Compound & System & Functional & Remark & Result \\
\hline
H-terminated Si(100)-(2×1) with one H per dimer atom & reaction Si-H* + PCl3 → Si-PCl2* + HCl (ligand exchange on a hydrogen-ended surface), computational cell spanning 1.18 nm^2 & transition-state theory on HSE06-D3(BJ)//r2SCAN+rVV10 with a CCSD(T) cluster correction & not checked against measurements; a lower path may exist & log10 of the number of barrier crossings per second per free site from the gas at 1 Torr and 100 °C -24.3; log10 of the number of barrier crossings per second per free site from the gas at 1 Torr and 200 °C -18.7; log10 of the number of barrier crossings per second per free site from the gas at 1 Torr and 300 °C -15.1; log10 of the number of barrier crossings per second per free site from the gas at 1 Torr and 400 °C -12.5; log_10 k(100 °C) for barrier crossing by the adsorbed reactant (k in s⁻¹) -17.6; log_10 k(200 °C) for barrier crossing by the adsorbed reactant (k in s⁻¹) -11.2 \\
hydroxylated (101) surface of α-cristobalite SiO2, 4.9 OH nm⁻², all single silanols & reaction O-GeH3* + O3 → O-GeH2(OOOH)* (oxidant's insertion; following O-H* + Ge2H6 → O-GeH3* + GeH4; the grafted Ge is bonded to one O of the surface; GeH3 = germyl), 1.63 nm² simulation cell & transition-state theory on rev-vdW-DF2//r2SCAN+rVV10 & not checked against measurements; one determinant describes ozone poorly & log10 of the number of barrier crossings per second per free site from the gas at 1 Torr, 100 °C 3.5; log10 of the number of barrier crossings per second per free site from the gas at 1 Torr, 200 °C 3.1; log10 of the number of barrier crossings per second per free site from the gas at 1 Torr, 300 °C 2.9; log10 of the number of barrier crossings per second per free site from the gas at 1 Torr, 400 °C 2.7; base-10 logarithm of the rate constant (s⁻¹) at 100 °C, with the adsorbed state as the initial state 10.4; base-10 logarithm of the rate constant (s⁻¹) at 200 °C, with the adsorbed state as the initial state 10.6 \\
Ge(111) with a single hydrogen atom chemisorbed on each first-layer germanium atom & etch step (*Ge)GeH2Cl + HCl(g) → *GeH + GeH2Cl2(g) (HCl breaking the last Ge-Ge back bond), lateral cell size: 1.25 nm² & transition-state theory on r2SCAN+rVV10 & this method missed its lab check on barriers & decadic logarithm of the barrier-crossing frequency per vacant site in s⁻¹ from the gas at 1 Torr and 25 °C -21.3; decadic logarithm of the barrier-crossing frequency per vacant site in s⁻¹ from the gas at 1 Torr and 250 °C -10.8; decadic logarithm of the barrier-crossing frequency per vacant site in s⁻¹ from the gas at 1 Torr and 600 °C -5.1; log10 of the forward rate constant (s⁻¹) at 25 °C, starting from the adsorbed reactant -15.5; log10 of the forward rate constant (s⁻¹) at 250 °C, starting from the adsorbed reactant -3.6 \\